Computed values

SrCaRu$_4$Ga$_{10}$ (space group C2/m, #12)
functional: r²SCAN
theoretical density: 7.015 g/cm³
mean nearest-neighbour distance: 2.545 Å
lattice parameter along the a axis: 11.10 Å
lattice parameter b: 7.167 Å
c: 7.822 Å
angle between the a and c axes of the conventional cell: 110.8 deg

Ga$_4$Al$_2$BP$_7$ (space group R3m, #160), Sn incorporated on the Ga sublattice (site 4 of 4), 1/16 substitution
functional: GGA-PBEsol
remark: doubtful
ΔE$_{sub}$: 1.43 eV

CoPtCu (space group P4mm)
functional: SevenNet-0 (machine-learned potential)
lowest zone-centre optic mode frequency (negative when imaginary): 53.86 cm-1

Cd$_3$HgGe$_2$Te$_8$ (space group C2, #5)
functional: HSE
theoretical density: 5.678 g/cm³
mean nearest-neighbour distance: 2.665 Å
lattice parameter along the a axis: 9.259 Å
lattice parameter b: 11.63 Å
c: 9.259 Å
angle between the a and c axes of the conventional cell: 90.00 deg

BaSr$_3$Zn$_3$F$_{14}$ (space group P31m, #157)
functional: r²SCAN
formation energy from the elements: -3.52 eV atom⁻¹

MgZn2S2Se (space group Cm), As substituting for S (next to 1 Mg and 3 Zn), 1 in 12
functional: r²SCAN
total magnetization of the cell: 1 Bohr magnetons
maximum local spin moment: 0.328 Bohr magnetons

UCoGe (space group Pnma, #62), (010) surface plane, d$_{slab}$ = 4.3 Å
functional: GGA-PBEsol
specific surface energy: 1.47 J m-2

La-326 (space group I4/mmm, #139)
functional: PBEsol+DMFT
largest long-lived d-shell local moment in the paramagnetic state: 1.415 Bohr magnetons
largest instantaneous d-shell moment m$_{inst}$: 1.618 Bohr magnetons

MnCoPd6 (space group P4/mmm), neutral Co vacancy, 32-atom cell, from the pure elements
functional: GGA-PBEsol
E$_f$: 1.01 eV

NiGa$_5$ (space group I4/mcm, #140), Cu incorporated on the Ni sublattice, 1/4 substitution
functional: r²SCAN
lattice parameter along the a axis: 6.286 Å
c: 9.684 Å
mean dopant-site bond length (CN = 10): 2.609 Å
relative change in mean atomic volume: 1.367 %

CeIr$_2$Sn$_2$ (space group P4/nmm, #129), (100) surface plane, d$_{slab}$ = 8.8 Å
functional: DFT-LDA
computed energy band gap: 0.00 eV

Au$_4$Al$_3$ (space group I4/mmm, #139), (110) surface plane, d$_{slab}$ = 9.8 Å
functional: r²SCAN
mean nearest-neighbour distance: 2.606 Å
film thickness (nucleus to nucleus): 7.652 Å
minimum nearest-neighbour distance: 2.556 Å

Hf$_2$Ta$_2$TeS$_3$Se$_4$ (space group Cm, #8)
functional: vdW-DF3-opt2
remark: doubtful: it includes the strain energy of another functional's geometry
formation energy from the elements: -1.12 eV atom⁻¹

Ca$_4$Zn$_4$As$_3$PH$_4$ (space group Cm, #8)
functional: GGA-PBEsol
average volume per atom: 17.1 Å3/atom

Sc$_2$AgGa (space group P4/mmm, #123), (110) surface plane, d$_{slab}$ = 11.7 Å
functional: HSE
remark: doubtful: it includes the strain energy of another functional's geometry
specific surface energy: 1.27 J m-2

Nb4Cu8AlGa3 (space group I4/mmm)
functional: GGA-PBEsol
electronic DOS in a window of about ±0.4 eV centered on the Fermi energy: 0.513 states/eV per atom
mixing energy relative to NbCu$_2$Al and NbCu$_2$Ga in the P4/mmm structure: -1.207 meV atom⁻¹

Cs2PdI2Cl4 (space group I4/mmm), (100) surface, 12.1 Å film
functional: HSE
specific surface energy: 0.10 J m-2

Rb2CrCl4 (space group I4/mmm)
functional: r²SCAN+rVV10
electronic DOS in a window of about ±0.2 eV centered on the Fermi energy: 0.115 states/eV per atom
spin polarization near the Fermi level: 100 %
maximum local spin moment: 3.646 Bohr magnetons
experimental value: ordered moment 3.8 μB (K2NiF4 type, for Cr, 4.3 K, neutron scattering)

SnTeS$_4$ (space group Pmn2$_1$, #31), sheet, 3L
functional: DFT-LDA
hole effective mass m$_h$* harmonically averaged over directions: 0.549 m_0

CaMgGe4O10 (space group Pmc21)
functional: SevenNet-0 (machine-learned potential)
formation energy from the elements: -2.02 eV atom⁻¹

Nb$_4$SnC$_2$S (space group P$\bar{6}$m2, #187), (11$\bar{2}$0) surface plane, d$_{slab}$ = 6.5 Å
functional: HISS
remark: doubtful: it includes the strain energy of another functional's geometry
specific surface energy: 2.22 J m-2

Y$_2$TiPd$_9$ (space group P4/mmm, #123), neutral Pd vacancy (site 4 of 4), 24-site supercell, all Δμ = 0 relative to the elemental phases
functional: PET-OMat-S (machine-learned potential)
E$_f$: 1.81 eV

AuAsTe (space group C2/m, #12), (100) surface plane, d$_{slab}$ = 11.5 Å
functional: vdW-DF3-opt1
electronic DOS in a window of about ±0.2 eV centered on the Fermi energy: 0.158 states/eV per atom

Ga$_3$PAsSb (space group Pm, #6), Sn incorporated on the Ga sublattice (site 6 of 6), 1/12 substitution
functional: MS2
computed highest occupied to lowest unoccupied eigenvalue gap: 0.000 eV

Ti$_2$TaCrN$_3$ (space group C2/m, #12)
functional: r²SCAN
computed energy band gap: 0.00 eV

OsRh$_4$ (space group C2/m, #12)
functional: r²SCAN
Debye temperature from elastic wave velocities: 486.7 K

SrPt2GaGe (space group P4/nmm), neutral Sr vacancy, 30-atom cell
functional: r²SCAN
average outward relaxation of the first-neighbor shell around the defect: -0.032 Å
displacement d$_{max}$ of the most displaced host atom: 0.080 Å

ZrTi$_3$C$_2$ (space group P$\bar{3}$m1, #164), neutral Zr-on-Ti antisite defect, 36-atom simulation cell
functional: rev-vdW-DF2
electronic DOS in a window of about ±0.4 eV centered on the Fermi energy: 0.877 states/eV per atom

Zr$_2$AuZn (space group I4/mmm, #139), Mg incorporated on the Zn sublattice, 1/8 substitution
functional: GGA-PBEsol
ΔE$_{sub}$: 0.57 eV

SnClI (space group Pnma, #62), Se incorporated on the Cl sublattice, 1/8 substitution
functional: rev-vdW-DF2
remark: doubtful: the moment doesn't fit the electron count, so bands are partly filled on this k-mesh
total magnetization of the cell: 0.805 Bohr magnetons
maximum local spin moment: 0.168 Bohr magnetons

Sc$_3$S$_4$ (space group I4/mmm, #139)
functional: GGA-PBEsol
electronic DOS in a window of about ±0.4 eV centered on the Fermi energy: 0.291 states/eV per atom

In$_2$Ga$_2$S$_5$Se (space group C2, #5), (100) surface plane, d$_{slab}$ = 9.3 Å
functional: r²SCAN
remark: doubtful: the cells may differ in a second way, such as a distortion that only some of them made, so their differences needn't come from the stated change
E$_{vac}$ − E$_{CBM}$: 4.45 eV